Computed values

Task: estimate the r²SCAN with HSE06 band edges result for Nb on Sc's site in Sc11Nb3O24 in P1 (site 1a at 0.51 0.51 0.5, in the growth that favours it most) (remark: further charges may be stable).
Answer: formation energy with Fermi level in mid gap -2.71 eV

Q: What does r²SCAN with HSE06 band edges give for a substitutional Nb impurity at the Ti site (Nb_Ti) in Ruddlesden–Popper Nd2Ti2O5S2 (defect formation energy minimized over growth conditions) (remark: further charges may be stable)?
A: The formation energy with Fermi level in mid gap is -0.50 eV.